α-GaN, nitrogen self-interstitial complexed with substitutional oxygen on the nitrogen site | hybrid DFT (HSE06) | binding energy (positive if they attract) (O_N(+1) + N_i(-1) → O_N–N_i(0)): 1.39 eV